When an individual Co adatom on Cu(111) in the presence of 0.25 ML of coadsorbed C is calculated with r2SCAN+rVV10 (remark: not checked against measurements; the adatom is metastable, as it's lower once it enters or rearranges the surface; functionals disagree on its spin; the added element's arrangement is assumed), the lowest-barrier direction's hop activation energy is 1.773 eV.
When monoclinic (P21/c) ZrO2 with Sc on 3.12% of the cation sites and V on 3.12% of the cation sites (stress-free, one quasi-random Zr30ScVO64 cell) is calculated with HSE06 on r2SCAN+rVV10 geometries (remark: not checked against measurements), the total energy relative to the ferroelectric orthorhombic phase (Pca21) is -57.7 meV per formula unit.
We ran harmonic transition-state theory on RPBE//rev-vdW-DF2 on dissociation of adsorbed cyclo[C(CH₂CO)CHCHCHCH] into cyclo[C(CH₂C)CHCHCHCH]* and O* on Ir(100) and found that its log10 of the forward rate constant in s⁻¹ at 200 °C is 2.9, its log10 of the forward rate constant in s⁻¹ at 300 °C is 4.7, its log10 of the forward rate constant in s⁻¹ at 400 °C is 5.9 and its log10 k_b (s⁻¹ per site, unit coverages) at 300 °C is 5.1.
When a Re dopant on an Al site (Re_Al) in α-aluminum(III) oxide (charge -1, spin 1/2, about C1 symmetry, nucleus: Al with 6 O at 1.81 to 2.00 Å, 3.28 Å from the atom with the most spin) is calculated with PBEsol on HSE06 geometries (remark: the isotropic part lacks core polarization), the ²⁷Al Fermi contact coupling A_iso is 12.9 MHz and the axial part b of the aluminum-27 hyperfine interaction (A∥ = A_iso + 2b) is 0.86 MHz.
When an O atom (bonded to 2 In and 2 Ga; to 2 In and 1 Ga without the defect; 3.80 Å from the defect) at an O vacancy holding two H (charge +2; as one H on metal and a hydroxyl; the missing O was bonded to 3 Ga; nearest metals Ga at 1.8 Å, Ga at 2.3 Å, Ga at 2.7 Å, Ga at 3.0 Å and Ga at 3.0 Å) in amorphous ternary oxide containing indium and gallium in a mole ratio of 1 to 2 is calculated with r²SCAN (remark: not checked against measurements; a learned potential made the glass; without the cell's charged background, about 0.2 eV higher per unit of positive charge; with the core hole its sign may differ), the initial-state O 1s binding energy relative to the average for oxygen in the defect-free film is 0.08 eV and the O 1s binding energy shift without final-state effects, relative to the same atom in the absence of the defect is 0.39 eV.
When an In atom (bonded to 5 O at 2.13 to 2.20 Å) in amorphous ternary oxide containing indium and zinc in a mole ratio of 1 to 2 (defect-free, quenched sample 6) is calculated with HSE06 on r2SCAN geometries (remark: such values missed their lab check, which had only other elements; a learned potential made the glass), the ¹¹⁵In NMR quadrupolar coupling parameter C_Q is 262 MHz.
We ran PBEsol on HSE06 geometries on the Li–H complex (Li_Ga–Hᵢ) in gallium mononitride (GaN) (charge +1, spin 1, about Cs symmetry, nucleus: Ga with 4 N at 1.93 to 1.95 Å, 1.95 Å from the atom with the most spin, mean of 2 alike, the lower in isotropic coupling's size of 2 such) and found that its ⁶⁹Ga quadrupole coupling constant is 8.39 MHz and its Voronoi spin population of the atom is 0.000 electrons.
We ran harmonic transition-state theory on rev-vdW-DF2 on the dissociation of adsorbed CH₂CHCH₂ into adsorbed CH₂CHCH and H on Al(CH₃)-precovered Al/Rh-terminated RhAl(110) (4.0 Al(CH₃)/nm²) (1.01 nm² cell) (remark: this method missed its lab check on clean surfaces' barriers) and found that its log10 of the forward rate constant in s⁻¹ at 200 °C is 2.4, its log10 of the forward rate constant in s⁻¹ at 300 °C is 4.3, its log10 of the forward rate constant in s⁻¹ at 400 °C is 5.6 and its log10 k_b (s⁻¹ per site, unit coverages) at 300 °C is 8.3.
We ran RPBE//rev-vdW-DF2 on the reaction Co(iPr-amd)2* → Co(iPr-amd)* + iPr-amd* on Co/Si-terminated CoSi(100) precovered with 1.9 N(CH3)2 per nm² (1.56 nm² cell, iPr-amd: N,N'-diisopropylacetamidinate) (remark: close to its periodic image, so may depend on the cell's size; the barrier may be far too high, as the path may not begin at the reactant's lowest pose; the surface itself rearranges; the layer rearranges into a higher form than its reference, and a lower one may exist; only an estimate, as no saddle converged; may be bound too weakly, as this method favours another spin; the reactant is unbound in this method, so this means little) and found that its barrier height from the adsorbed reactant to the transition state is 2.51 eV.
We ran r2SCAN+rVV10 on a ferroelectric Pca2_1 Hf₀.₅Zr₀.₅O₂(001) film sandwiched between N-terminated TiN(111) electrodes under short-circuit conditions (8 cation planes thick, ordered alloy, rock-salt TiN strained to fit the film, abrupt single-domain model, polarization counted from cubic fluorite, with 1 O added for each outermost cation at its top interface) (remark: not checked against measurements; an electrode reconstructed; sensitive to spin; such voltages were far off in lab checks, mostly with the wrong sign) and found that its built-in voltage V_bi (top minus bottom electron barrier, D = 0) is -0.21 V.
We ran HSE06 ΔSCF on r2SCAN geometries on a Sb dopant on a Cd site (Sb_Cd) in cadmium(II) telluride (CdTe) (charge +1, atom: Te with 3 Cd at 2.89 Å and 1 Sb at 2.97 Å, 3.0 Å from the defect) (remark: such values missed their lab check, which had only other elements) and found that its change in tellurium 3d binding energy from its perfect-crystal value is 0.32 eV.
We ran HSE06 ΔSCF on a Hf atom (bonded to 5 O at 1.95 to 2.16 Å and 1 H at 2.04 Å; bonded to the added H; 0.6 Å into the amorphous HfO2 from the interface) at an O vacancy with added H (charge -1; 1.5 Å into the amorphous HfO2 from the interface) in a stack of amorphous HfO₂/amorphous SiO₂ heterostructure (remark: atoms' shifts narrowly missed their lab check; one small model of the interface; the frozen core made Hf's shifts 21% too large in test molecules) and found that its Hf 4f CLS vs. mean BE inside defect-free a-HfO₂ is -0.23 eV.
When an In atom (bonded to 5 O; to 4 O without the defect; 3.53 Å from the defect) at an O vacancy holding one H (charge +1; as H on metal; the missing O was bonded to 2 In and 1 Zn; nearest metals In at 2.0 Å, Zn at 2.1 Å, In at 2.1 Å, Zn at 2.9 Å and Ga at 3.6 Å) in amorphous multicomponent oxide with In, Ga and Zn cations in a mole ratio of 2:1:2 is calculated with r²SCAN (remark: not checked against measurements; a learned potential made the glass; without the cell's charged background, about 0.2 eV higher per unit of positive charge; with the core hole its sign may differ), the initial-state In 1s binding energy relative to the average for indium in the defect-free film is -0.28 eV and the In 1s binding energy shift without final-state effects, relative to the same atom in the absence of the defect is 0.05 eV.
When a surface Zn atom (bonded to 2 O and F, and to 2 F of the adsorbate; 2.5 Å below the adsorbate-free surface's top heavy atom) beside reacted NF3 (split into NO (with O from the slab, with no bond to the surface) and 3 × F (on Zn)) on fluorinated wurtzite ZnO(10-10), with 11.9 F per nm² (coverage 0.75 per nm²) is calculated with HSE06 ΔSCF on r2SCAN+rVV10 geometries (remark: its lab check passed, but had no case like this; the surface is metastable, as it has a lower form; its calibration, in a metal, may not carry over; other products may be lower), the Zn 2p3/2 BE (vs. E_vac of the adsorbate-free surface, one-point calibration to experiment) is 1028.94 eV.
When the reaction Hf(HCl)(NH)Cl* → Hf(NH)Cl* + HCl* on Hf/N-terminated HfN(100) is calculated with harmonic transition-state theory on optB88-vdW//rev-vdW-DF2 (remark: the same calculation in rev-vdW-DF2 missed its lab check on barriers; freeing the products takes more than this barrier; a reactant or product has no intact minimum; further bonds break past the saddle), the log10 of the forward rate constant in s⁻¹ at 200 °C is 10.6, the log10 of the forward rate constant in s⁻¹ at 300 °C is 10.9 and the log10 of the forward rate constant in s⁻¹ at 400 °C is 11.1.
We ran DD-RSH-CAM on a Pd dopant on a Hf site (Pd_Hf) in hafnium zirconate (HfZrO₄) [P2₁] (an ordered alloy) (remark: less sure for a partly filled d or f shell) and found that its ε(+/0) − E_v is 1.69 eV, its donor ionization energy (+/0) is 5.03 eV, its acceptor ionization energy (0/−) is 2.39 eV, its E_c − ε(0/−) is 4.33 eV, its ε(−/2−) − E_v is 2.92 eV and its E_c − ε(−/2−) is 3.80 eV.